crystal, case, functional, remark, d_W-H [Å], length of the shortest tungsten–tungsten bond [Å], d_max(W–W) [Å]
clean (110) surface of tungsten, "surface W atom (bonded to H and 10 W; level with the adsorbate-free surface's top heavy atom; one of 2 alike) beside reacted SiH4 (split into SiH3 (on W) and H (on W)), coverage 0.88 per nm²", r2SCAN+rVV10, other products may be lower, 1.90, 2.69, 3.16